Calculated properties

When amorphous 31GeO2·31TiO2·19SiO2·19TeO2 is calculated with r2SCAN+rVV10 (remark: a learned potential made the glass), the density is 3.787 g cm⁻³, the E is 58.091 GPa, the mean coordination of the cations is 4.411, the average bond distance is 1.810 Å and the E_form is -2.295 eV/atom.